Relaxed structures from a DFT study of CH2CH2OH adsorbed on Ir(111) precovered with 1.9 (MeCp) per nm²

They can include metastable forms and reference structures, such as a clean host or a free molecule. Learned potentials proposed many of the starting structures, and made any amorphous part.

A slab (C20H26Ir150O), relaxed in rev-vdW-DF2 with the first 100 atoms held:
197
Lattice="13.643 0 0 -6.8215 11.8152 0 0 0 27.5" pbc="T T F"
Ir 1.364 0.788 6
Ir 4.093 0.788 6
Ir 6.821 0.788 6
Ir 9.55 0.788 6
Ir 12.279 0.788 6
Ir 0 3.151 6
Ir 2.729 3.151 6
Ir 5.457 3.151 6
Ir 8.186 3.151 6
Ir 10.914 3.151 6
Ir -1.364 5.514 6
Ir 1.364 5.514 6
Ir 4.093 5.514 6
Ir 6.822 5.514 6
Ir 9.55 5.514 6
Ir -2.729 7.877 6
Ir 0 7.877 6
Ir 2.729 7.877 6
Ir 5.457 7.877 6
Ir 8.186 7.877 6
Ir -4.093 10.24 6
Ir -1.364 10.24 6
Ir 1.364 10.24 6
Ir 4.093 10.24 6
Ir 6.822 10.24 6
Ir 0 0 8.228
Ir 2.729 0 8.228
Ir 5.457 0 8.228
Ir 8.186 0 8.228
Ir 10.914 0 8.228
Ir -1.364 2.363 8.228
Ir 1.364 2.363 8.228
Ir 4.093 2.363 8.228
Ir 6.822 2.363 8.228
Ir 9.55 2.363 8.228
Ir -2.729 4.726 8.228
Ir 0 4.726 8.228
Ir 2.729 4.726 8.228
Ir 5.457 4.726 8.228
Ir 8.186 4.726 8.228
Ir -4.093 7.089 8.228
Ir -1.364 7.089 8.228
Ir 1.364 7.089 8.228
Ir 4.093 7.089 8.228
Ir 6.821 7.089 8.228
Ir -5.457 9.452 8.228
Ir -2.729 9.452 8.228
Ir 0 9.452 8.228
Ir 2.729 9.452 8.228
Ir 5.457 9.452 8.228
Ir 0 1.575 10.456
Ir 2.729 1.575 10.456
Ir 5.457 1.575 10.456
Ir 8.186 1.575 10.456
Ir 10.914 1.575 10.456
Ir -1.364 3.938 10.456
Ir 1.364 3.938 10.456
Ir 4.093 3.938 10.456
Ir 6.822 3.938 10.456
Ir 9.55 3.938 10.456
Ir -2.729 6.301 10.456
Ir 0 6.301 10.456
Ir 2.729 6.301 10.456
Ir 5.457 6.301 10.456
Ir 8.186 6.301 10.456
Ir -4.093 8.665 10.456
Ir -1.364 8.665 10.456
Ir 1.364 8.665 10.456
Ir 4.093 8.665 10.456
Ir 6.821 8.665 10.456
Ir -5.457 11.027 10.456
Ir -2.729 11.027 10.456
Ir 0 11.027 10.456
Ir 2.729 11.027 10.456
Ir 5.457 11.027 10.456
Ir 1.364 0.788 12.684
Ir 4.093 0.788 12.684
Ir 6.821 0.788 12.684
Ir 9.55 0.788 12.684
Ir 12.279 0.788 12.684
Ir 0 3.151 12.684
Ir 2.729 3.151 12.684
Ir 5.457 3.151 12.684
Ir 8.186 3.151 12.684
Ir 10.914 3.151 12.684
Ir -1.364 5.514 12.684
Ir 1.364 5.514 12.684
Ir 4.093 5.514 12.684
Ir 6.822 5.514 12.684
Ir 9.55 5.514 12.684
Ir -2.729 7.877 12.684
Ir 0 7.877 12.684
Ir 2.729 7.877 12.684
Ir 5.457 7.877 12.684
Ir 8.186 7.877 12.684
Ir -4.093 10.24 12.684
Ir -1.364 10.24 12.684
Ir 1.364 10.24 12.684
Ir 4.093 10.24 12.684
Ir 6.822 10.24 12.684
Ir -1.36 2.372 14.897
Ir 1.368 2.378 14.907
Ir 4.089 2.381 14.908
Ir 6.823 2.362 14.879
Ir 9.553 2.377 14.901
Ir 0.003 4.715 14.94
Ir 2.726 4.723 14.909
Ir 5.445 4.718 14.914
Ir 8.194 4.728 14.905
Ir 10.908 4.726 14.917
Ir -4.094 7.097 14.89
Ir -1.359 7.097 14.898
Ir 1.372 7.096 14.926
Ir 4.089 7.084 14.897
Ir 6.814 7.102 14.917
Ir -2.729 9.449 14.911
Ir 2.709 9.438 14.906
Ir 5.473 9.439 14.913
Ir 0 9.453 14.91
Ir 8.183 9.454 14.907
Ir -6.8 11.802 14.903
Ir -4.105 11.812 14.917
Ir -1.352 11.807 14.912
Ir 1.346 11.801 14.904
Ir 4.09 11.809 14.89
Ir 2.725 1.562 17.049
Ir -0.031 6.294 17.038
Ir 8.187 6.279 17.049
Ir 2.761 11.046 17.04
Ir -2.726 11.071 17.036
Ir 5.425 11.051 17.046
Ir -0.023 1.572 17.063
Ir 5.485 1.591 17.06
Ir 8.185 1.594 17.06
Ir 10.911 1.554 17.066
Ir -1.375 3.932 17.107
Ir 6.835 3.924 17.067
Ir -2.74 6.313 17.06
Ir 2.745 6.313 17.13
Ir 5.473 6.304 17.06
Ir -4.09 8.647 17.13
Ir -1.38 8.653 17.132
Ir 4.089 8.658 17.058
Ir 9.533 3.936 17.223
Ir 1.354 3.92 17.277
Ir 4.132 3.924 17.309
Ir 6.788 8.646 17.301
Ir 1.379 8.67 17.279
Ir -5.459 11.05 17.282
Ir -0.006 11.075 17.306
C 2.722 5.759 19.183
C -4.559 8.932 19.18
C -0.908 8.949 19.18
C 2.013 3.473 19.32
C 9.604 3.941 19.345
C 1.546 4.832 19.262
C 3.915 4.866 19.285
C 0.472 8.379 19.262
C 7.708 8.359 19.278
C 1.434 9.446 19.32
C -4.759 10.414 19.267
C -0.711 10.428 19.278
C -6.166 10.706 19.32
H 11.92 2.807 19.38
C 3.51 3.485 19.371
O -1.554 3.778 19.398
C 6.725 9.409 19.364
C 0.693 10.747 19.366
H 9.391 2.919 19.703
H 8.79 4.591 19.708
H 0.579 5.136 19.665
H 4.864 5.227 19.689
H -2.582 5.509 19.713
H 0.643 7.385 19.672
H 7.54 7.358 19.685
H -3.991 11.071 19.677
H -1.482 11.079 19.699
H 3.994 1.431 19.85
H 1.446 2.656 19.771
H 2.718 6.649 19.827
H -3.788 8.485 19.821
H -1.67 8.495 19.827
H 2.421 9.355 19.778
H -6.589 11.605 19.773
H 9.093 0.326 19.866
C 10.901 4.441 19.938
H 4.731 10.074 19.871
H 7.448 0.982 20.047
H 4.988 8.316 20.038
H 5.338 2.576 20.073
C 8.064 0.08 20.17
C 4.251 2.451 20.175
C 5.458 9.303 20.169
H 10.934 4.292 21.034
H 3.982 2.554 21.243
H 5.691 9.441 21.241
H 1.252 11.619 21.241

A slab (C20H26Ir150O), relaxed in rev-vdW-DF2 with the first 100 atoms held:
197
Lattice="13.643 0 0 -6.8215 11.8152 0 0 0 27.5" pbc="T T F"
Ir 1.364 0.788 6
Ir 4.093 0.788 6
Ir 6.821 0.788 6
Ir 9.55 0.788 6
Ir 12.279 0.788 6
Ir 0 3.151 6
Ir 2.729 3.151 6
Ir 5.457 3.151 6
Ir 8.186 3.151 6
Ir 10.914 3.151 6
Ir -1.364 5.514 6
Ir 1.364 5.514 6
Ir 4.093 5.514 6
Ir 6.822 5.514 6
Ir 9.55 5.514 6
Ir -2.729 7.877 6
Ir 0 7.877 6
Ir 2.729 7.877 6
Ir 5.457 7.877 6
Ir 8.186 7.877 6
Ir -4.093 10.24 6
Ir -1.364 10.24 6
Ir 1.364 10.24 6
Ir 4.093 10.24 6
Ir 6.822 10.24 6
Ir 0 0 8.228
Ir 2.729 0 8.228
Ir 5.457 0 8.228
Ir 8.186 0 8.228
Ir 10.914 0 8.228
Ir -1.364 2.363 8.228
Ir 1.364 2.363 8.228
Ir 4.093 2.363 8.228
Ir 6.822 2.363 8.228
Ir 9.55 2.363 8.228
Ir -2.729 4.726 8.228
Ir 0 4.726 8.228
Ir 2.729 4.726 8.228
Ir 5.457 4.726 8.228
Ir 8.186 4.726 8.228
Ir -4.093 7.089 8.228
Ir -1.364 7.089 8.228
Ir 1.364 7.089 8.228
Ir 4.093 7.089 8.228
Ir 6.821 7.089 8.228
Ir -5.457 9.452 8.228
Ir -2.729 9.452 8.228
Ir 0 9.452 8.228
Ir 2.729 9.452 8.228
Ir 5.457 9.452 8.228
Ir 0 1.575 10.456
Ir 2.729 1.575 10.456
Ir 5.457 1.575 10.456
Ir 8.186 1.575 10.456
Ir 10.914 1.575 10.456
Ir -1.364 3.938 10.456
Ir 1.364 3.938 10.456
Ir 4.093 3.938 10.456
Ir 6.822 3.938 10.456
Ir 9.55 3.938 10.456
Ir -2.729 6.301 10.456
Ir 0 6.301 10.456
Ir 2.729 6.301 10.456
Ir 5.457 6.301 10.456
Ir 8.186 6.301 10.456
Ir -4.093 8.665 10.456
Ir -1.364 8.665 10.456
Ir 1.364 8.665 10.456
Ir 4.093 8.665 10.456
Ir 6.821 8.665 10.456
Ir -5.457 11.027 10.456
Ir -2.729 11.027 10.456
Ir 0 11.027 10.456
Ir 2.729 11.027 10.456
Ir 5.457 11.027 10.456
Ir 1.364 0.788 12.684
Ir 4.093 0.788 12.684
Ir 6.821 0.788 12.684
Ir 9.55 0.788 12.684
Ir 12.279 0.788 12.684
Ir 0 3.151 12.684
Ir 2.729 3.151 12.684
Ir 5.457 3.151 12.684
Ir 8.186 3.151 12.684
Ir 10.914 3.151 12.684
Ir -1.364 5.514 12.684
Ir 1.364 5.514 12.684
Ir 4.093 5.514 12.684
Ir 6.822 5.514 12.684
Ir 9.55 5.514 12.684
Ir -2.729 7.877 12.684
Ir 0 7.877 12.684
Ir 2.729 7.877 12.684
Ir 5.457 7.877 12.684
Ir 8.186 7.877 12.684
Ir -4.093 10.24 12.684
Ir -1.364 10.24 12.684
Ir 1.364 10.24 12.684
Ir 4.093 10.24 12.684
Ir 6.822 10.24 12.684
Ir -1.36 2.372 14.896
Ir 1.368 2.38 14.906
Ir 4.089 2.381 14.908
Ir 6.822 2.359 14.877
Ir 9.554 2.374 14.902
Ir 0.004 4.714 14.941
Ir 2.727 4.723 14.909
Ir 5.446 4.717 14.911
Ir 8.195 4.727 14.905
Ir 10.909 4.726 14.919
Ir -4.091 7.106 14.897
Ir -1.36 7.097 14.899
Ir 1.372 7.095 14.924
Ir 4.089 7.085 14.896
Ir 6.82 7.098 14.905
Ir -2.733 9.438 14.925
Ir 2.708 9.438 14.906
Ir 5.468 9.436 14.916
Ir 8.185 9.447 14.91
Ir 0.001 9.452 14.912
Ir -6.809 11.805 14.897
Ir -4.096 11.808 14.904
Ir -1.353 11.807 14.912
Ir 1.347 11.798 14.907
Ir 4.09 11.809 14.888
Ir 2.723 1.551 17.046
Ir -0.028 6.291 17.039
Ir 8.187 6.273 17.039
Ir 2.759 11.047 17.042
Ir -2.729 11.07 17.038
Ir -0.019 1.561 17.067
Ir 5.482 1.587 17.061
Ir 8.182 1.595 17.061
Ir 10.913 1.552 17.065
Ir -1.373 3.933 17.108
Ir 6.837 3.925 17.065
Ir -2.731 6.309 17.058
Ir 2.744 6.312 17.126
Ir 5.47 6.302 17.05
Ir -1.37 8.651 17.133
Ir 4.089 8.659 17.064
Ir 5.425 11.051 17.055
Ir 9.536 3.932 17.222
Ir -5.467 11.057 17.159
Ir 1.36 3.916 17.278
Ir 4.135 3.922 17.302
Ir -4.09 8.662 17.272
Ir 1.381 8.67 17.28
Ir 6.78 8.657 17.266
Ir -0.002 11.076 17.31
C 2.723 5.766 19.179
C -0.896 8.948 19.184
C -5.51 10.469 19.213
C 2.041 3.472 19.322
C 9.614 3.943 19.344
C 1.559 4.826 19.264
C 3.924 4.888 19.275
C 7.413 8.167 19.305
C 8.902 8.181 19.307
C 0.483 8.378 19.265
C 1.447 9.443 19.321
C 6.958 9.53 19.253
C -4.317 9.555 19.257
C -0.696 10.429 19.282
H 11.928 2.79 19.373
C 3.54 3.502 19.367
O -1.545 3.761 19.395
C 0.708 10.745 19.369
H 9.388 2.925 19.704
H 8.807 4.603 19.709
H 0.59 5.12 19.671
H 4.872 5.26 19.672
H -2.555 5.495 19.721
H 6.847 7.342 19.74
H 0.653 7.383 19.672
H -3.378 9.911 19.683
H 6.001 9.864 19.661
H -1.461 11.085 19.706
H 4.148 1.467 19.81
H 1.481 2.653 19.775
H 2.715 6.658 19.819
H -4.163 7.373 19.759
H -1.656 8.491 19.833
H 2.44 9.353 19.768
H 9.107 0.326 19.871
C 10.917 4.427 19.939
H 7.459 0.98 20.047
H 0.406 0.42 20.074
H 2.186 0.408 20.129
H 5.395 2.699 20.109
C 8.078 0.079 20.172
C 4.316 2.494 20.171
C -5.532 11.595 20.227
H 10.949 4.271 21.035
H 4.005 2.546 21.231
H 1.265 11.619 21.243
H -5.566 11.191 21.257

A slab (C20H26Ir150O), relaxed in rev-vdW-DF2 with the first 100 atoms held:
197
Lattice="13.643 0 0 -6.8215 11.8152 0 0 0 27.5" pbc="T T F"
Ir 1.364 0.788 6
Ir 4.093 0.788 6
Ir 6.821 0.788 6
Ir 9.55 0.788 6
Ir 12.279 0.788 6
Ir 0 3.151 6
Ir 2.729 3.151 6
Ir 5.457 3.151 6
Ir 8.186 3.151 6
Ir 10.914 3.151 6
Ir -1.364 5.514 6
Ir 1.364 5.514 6
Ir 4.093 5.514 6
Ir 6.822 5.514 6
Ir 9.55 5.514 6
Ir -2.729 7.877 6
Ir 0 7.877 6
Ir 2.729 7.877 6
Ir 5.457 7.877 6
Ir 8.186 7.877 6
Ir -4.093 10.24 6
Ir -1.364 10.24 6
Ir 1.364 10.24 6
Ir 4.093 10.24 6
Ir 6.822 10.24 6
Ir 0 0 8.228
Ir 2.729 0 8.228
Ir 5.457 0 8.228
Ir 8.186 0 8.228
Ir 10.914 0 8.228
Ir -1.364 2.363 8.228
Ir 1.364 2.363 8.228
Ir 4.093 2.363 8.228
Ir 6.822 2.363 8.228
Ir 9.55 2.363 8.228
Ir -2.729 4.726 8.228
Ir 0 4.726 8.228
Ir 2.729 4.726 8.228
Ir 5.457 4.726 8.228
Ir 8.186 4.726 8.228
Ir -4.093 7.089 8.228
Ir -1.364 7.089 8.228
Ir 1.364 7.089 8.228
Ir 4.093 7.089 8.228
Ir 6.821 7.089 8.228
Ir -5.457 9.452 8.228
Ir -2.729 9.452 8.228
Ir 0 9.452 8.228
Ir 2.729 9.452 8.228
Ir 5.457 9.452 8.228
Ir 0 1.575 10.456
Ir 2.729 1.575 10.456
Ir 5.457 1.575 10.456
Ir 8.186 1.575 10.456
Ir 10.914 1.575 10.456
Ir -1.364 3.938 10.456
Ir 1.364 3.938 10.456
Ir 4.093 3.938 10.456
Ir 6.822 3.938 10.456
Ir 9.55 3.938 10.456
Ir -2.729 6.301 10.456
Ir 0 6.301 10.456
Ir 2.729 6.301 10.456
Ir 5.457 6.301 10.456
Ir 8.186 6.301 10.456
Ir -4.093 8.665 10.456
Ir -1.364 8.665 10.456
Ir 1.364 8.665 10.456
Ir 4.093 8.665 10.456
Ir 6.821 8.665 10.456
Ir -5.457 11.027 10.456
Ir -2.729 11.027 10.456
Ir 0 11.027 10.456
Ir 2.729 11.027 10.456
Ir 5.457 11.027 10.456
Ir 1.364 0.788 12.684
Ir 4.093 0.788 12.684
Ir 6.821 0.788 12.684
Ir 9.55 0.788 12.684
Ir 12.279 0.788 12.684
Ir 0 3.151 12.684
Ir 2.729 3.151 12.684
Ir 5.457 3.151 12.684
Ir 8.186 3.151 12.684
Ir 10.914 3.151 12.684
Ir -1.364 5.514 12.684
Ir 1.364 5.514 12.684
Ir 4.093 5.514 12.684
Ir 6.822 5.514 12.684
Ir 9.55 5.514 12.684
Ir -2.729 7.877 12.684
Ir 0 7.877 12.684
Ir 2.729 7.877 12.684
Ir 5.457 7.877 12.684
Ir 8.186 7.877 12.684
Ir -4.093 10.24 12.684
Ir -1.364 10.24 12.684
Ir 1.364 10.24 12.684
Ir 4.093 10.24 12.684
Ir 6.822 10.24 12.684
Ir -1.36 2.371 14.897
Ir 1.369 2.379 14.906
Ir 4.089 2.38 14.909
Ir 6.822 2.361 14.879
Ir 9.552 2.377 14.899
Ir 0.003 4.715 14.94
Ir 2.726 4.724 14.908
Ir 5.444 4.717 14.913
Ir 8.195 4.727 14.904
Ir 10.908 4.725 14.916
Ir -4.093 7.097 14.889
Ir -1.359 7.097 14.898
Ir 1.372 7.096 14.925
Ir 4.089 7.085 14.897
Ir 6.814 7.099 14.914
Ir -2.729 9.45 14.911
Ir 2.71 9.438 14.906
Ir 5.472 9.439 14.91
Ir 0 9.453 14.91
Ir 8.182 9.453 14.908
Ir -6.798 11.801 14.907
Ir -4.107 11.811 14.92
Ir -1.353 11.807 14.914
Ir 1.346 11.8 14.905
Ir 4.09 11.809 14.89
Ir -0.031 6.295 17.038
Ir 8.188 6.274 17.046
Ir 2.76 11.047 17.041
Ir 5.424 11.047 17.046
Ir -2.731 11.07 17.039
Ir -0.02 1.574 17.061
Ir 2.722 1.561 17.052
Ir 5.484 1.591 17.061
Ir 8.185 1.593 17.06
Ir 10.912 1.554 17.063
Ir -1.374 3.932 17.108
Ir 6.836 3.923 17.067
Ir -2.739 6.313 17.059
Ir 2.747 6.316 17.124
Ir 5.473 6.302 17.057
Ir -4.088 8.648 17.127
Ir -1.379 8.653 17.133
Ir 4.091 8.66 17.062
Ir 9.534 3.934 17.224
Ir 1.355 3.924 17.278
Ir 4.131 3.923 17.308
Ir 6.795 8.645 17.271
Ir 1.379 8.672 17.278
Ir -5.463 11.055 17.32
Ir -0.009 11.076 17.304
C 2.734 5.778 19.179
C -4.57 8.894 19.178
C -0.905 8.949 19.181
C 2.014 3.498 19.32
C 9.609 3.939 19.345
C 1.554 4.859 19.259
C 3.922 4.879 19.282
C 7.696 8.317 19.257
C 0.478 8.385 19.262
C 6.73 9.38 19.317
C 1.435 9.456 19.319
C -4.771 10.373 19.288
C -0.714 10.43 19.277
H 11.922 2.81 19.381
C 3.51 3.501 19.372
O -1.549 3.78 19.401
C 7.465 10.684 19.374
C 0.689 10.755 19.365
H 7.519 7.31 19.64
H 9.398 2.918 19.705
H 8.793 4.588 19.709
H 0.587 5.168 19.66
H 4.873 5.237 19.683
H -2.579 5.511 19.712
H 0.653 7.392 19.675
H -4.004 11.018 19.722
H -1.487 11.078 19.696
H 1.442 2.696 19.786
H 2.737 6.672 19.816
H -3.802 8.437 19.816
H -1.665 8.493 19.828
H 5.739 9.282 19.766
H 2.427 9.371 19.77
H 9.082 0.342 19.866
H 12.707 0.252 19.899
H 3.98 1.444 19.852
C 10.905 4.442 19.938
H 7.432 0.989 20.045
H 0.713 0.882 20.147
H 5.332 2.581 20.078
C 8.053 0.09 20.169
C 4.243 2.463 20.178
C -6.737 11.8 20.213
H 10.936 4.297 21.035
H 3.973 2.568 21.246
H 1.242 11.63 21.24
H 6.871 11.477 21.271

A slab (C20H26Ir150O), relaxed in rev-vdW-DF2 with the first 100 atoms held:
197
Lattice="13.643 0 0 -6.8215 11.8152 0 0 0 27.5" pbc="T T F"
Ir 1.364 0.788 6
Ir 4.093 0.788 6
Ir 6.821 0.788 6
Ir 9.55 0.788 6
Ir 12.279 0.788 6
Ir 0 3.151 6
Ir 2.729 3.151 6
Ir 5.457 3.151 6
Ir 8.186 3.151 6
Ir 10.914 3.151 6
Ir -1.364 5.514 6
Ir 1.364 5.514 6
Ir 4.093 5.514 6
Ir 6.822 5.514 6
Ir 9.55 5.514 6
Ir -2.729 7.877 6
Ir 0 7.877 6
Ir 2.729 7.877 6
Ir 5.457 7.877 6
Ir 8.186 7.877 6
Ir -4.093 10.24 6
Ir -1.364 10.24 6
Ir 1.364 10.24 6
Ir 4.093 10.24 6
Ir 6.822 10.24 6
Ir 0 0 8.228
Ir 2.729 0 8.228
Ir 5.457 0 8.228
Ir 8.186 0 8.228
Ir 10.914 0 8.228
Ir -1.364 2.363 8.228
Ir 1.364 2.363 8.228
Ir 4.093 2.363 8.228
Ir 6.822 2.363 8.228
Ir 9.55 2.363 8.228
Ir -2.729 4.726 8.228
Ir 0 4.726 8.228
Ir 2.729 4.726 8.228
Ir 5.457 4.726 8.228
Ir 8.186 4.726 8.228
Ir -4.093 7.089 8.228
Ir -1.364 7.089 8.228
Ir 1.364 7.089 8.228
Ir 4.093 7.089 8.228
Ir 6.821 7.089 8.228
Ir -5.457 9.452 8.228
Ir -2.729 9.452 8.228
Ir 0 9.452 8.228
Ir 2.729 9.452 8.228
Ir 5.457 9.452 8.228
Ir 0 1.575 10.456
Ir 2.729 1.575 10.456
Ir 5.457 1.575 10.456
Ir 8.186 1.575 10.456
Ir 10.914 1.575 10.456
Ir -1.364 3.938 10.456
Ir 1.364 3.938 10.456
Ir 4.093 3.938 10.456
Ir 6.822 3.938 10.456
Ir 9.55 3.938 10.456
Ir -2.729 6.301 10.456
Ir 0 6.301 10.456
Ir 2.729 6.301 10.456
Ir 5.457 6.301 10.456
Ir 8.186 6.301 10.456
Ir -4.093 8.665 10.456
Ir -1.364 8.665 10.456
Ir 1.364 8.665 10.456
Ir 4.093 8.665 10.456
Ir 6.821 8.665 10.456
Ir -5.457 11.027 10.456
Ir -2.729 11.027 10.456
Ir 0 11.027 10.456
Ir 2.729 11.027 10.456
Ir 5.457 11.027 10.456
Ir 1.364 0.788 12.684
Ir 4.093 0.788 12.684
Ir 6.821 0.788 12.684
Ir 9.55 0.788 12.684
Ir 12.279 0.788 12.684
Ir 0 3.151 12.684
Ir 2.729 3.151 12.684
Ir 5.457 3.151 12.684
Ir 8.186 3.151 12.684
Ir 10.914 3.151 12.684
Ir -1.364 5.514 12.684
Ir 1.364 5.514 12.684
Ir 4.093 5.514 12.684
Ir 6.822 5.514 12.684
Ir 9.55 5.514 12.684
Ir -2.729 7.877 12.684
Ir 0 7.877 12.684
Ir 2.729 7.877 12.684
Ir 5.457 7.877 12.684
Ir 8.186 7.877 12.684
Ir -4.093 10.24 12.684
Ir -1.364 10.24 12.684
Ir 1.364 10.24 12.684
Ir 4.093 10.24 12.684
Ir 6.822 10.24 12.684
Ir -1.362 2.371 14.892
Ir 1.367 2.377 14.904
Ir 4.09 2.375 14.9
Ir 6.822 2.359 14.878
Ir 9.552 2.375 14.902
Ir -0.001 4.717 14.933
Ir 2.726 4.723 14.913
Ir 5.438 4.713 14.92
Ir 8.192 4.728 14.905
Ir 10.906 4.726 14.916
Ir -4.09 7.107 14.896
Ir -1.359 7.098 14.899
Ir 1.374 7.095 14.926
Ir 4.088 7.083 14.898
Ir 6.821 7.1 14.904
Ir -2.73 9.44 14.923
Ir 2.711 9.437 14.907
Ir 5.469 9.434 14.919
Ir 8.186 9.446 14.909
Ir 0.003 9.452 14.913
Ir -6.811 11.804 14.894
Ir -4.095 11.81 14.905
Ir -1.351 11.808 14.915
Ir 1.348 11.799 14.907
Ir 4.089 11.807 14.888
Ir 2.731 1.554 17.045
Ir -0.029 6.293 17.037
Ir 8.186 6.276 17.039
Ir 2.76 11.047 17.042
Ir -2.724 11.07 17.038
Ir -0.025 1.558 17.061
Ir 5.481 1.59 17.068
Ir 8.182 1.595 17.061
Ir 10.912 1.552 17.065
Ir -1.38 3.933 17.101
Ir 6.837 3.923 17.065
Ir -2.731 6.309 17.056
Ir 5.468 6.308 17.05
Ir -1.365 8.651 17.135
Ir 4.092 8.656 17.069
Ir 5.426 11.05 17.056
Ir 1.341 3.922 17.244
Ir 9.531 3.935 17.223
Ir 2.758 6.305 17.153
Ir -5.464 11.062 17.15
Ir 4.131 3.928 17.315
Ir -4.084 8.665 17.262
Ir 1.386 8.667 17.283
Ir 6.789 8.662 17.279
Ir 0.002 11.076 17.308
C 1.513 4.814 19.246
C 2.728 5.684 19.2
C -0.882 8.948 19.186
C -4.279 9.585 19.244
C -5.473 10.496 19.207
C 1.907 3.432 19.287
C 3.393 3.386 19.317
C 9.607 3.955 19.345
C 3.893 4.737 19.337
C -4.697 8.211 19.305
C 7.458 8.194 19.314
C 0.5 8.382 19.268
C 1.46 9.451 19.322
C 6.997 9.555 19.261
C -0.686 10.43 19.283
H 11.901 2.783 19.359
O -1.553 3.751 19.394
C 0.717 10.751 19.369
H 0.551 5.157 19.63
H 1.296 2.639 19.716
H 9.371 2.941 19.71
H 8.807 4.625 19.707
H -2.547 5.496 19.715
H 0.676 7.389 19.68
H -3.337 9.945 19.656
H 6.043 9.887 19.677
H -1.451 11.087 19.703
H 3.933 2.547 19.76
H 5.465 6.132 19.773
H -4.116 7.406 19.758
H 6.909 7.376 19.776
H -1.641 8.49 19.836
H 2.453 9.363 19.767
H 9.108 0.343 19.863
C 10.915 4.429 19.937
H 2.749 6.563 19.861
H 7.456 0.984 20.049
H 5.923 4.429 20.03
H 0.455 0.448 20.079
H 2.239 0.445 20.088
C 5.101 5.153 20.123
C 8.082 0.088 20.169
C -5.476 11.629 20.213
H 10.946 4.278 21.034
H 4.825 5.254 21.19
H -5.481 11.232 21.246
H 1.277 11.626 21.24
